First-principles data

potassium chromium tin oxide KCrSn2O6 [#6]
functional: r²SCAN+U
remark: the magnetic order is undecided
magnetic moment per atom: 0.0 μ_B/atom

Cl2La3N5Ti2 [#139]
functional: r2SCAN
formation energy per atom: -2.1 eV atom⁻¹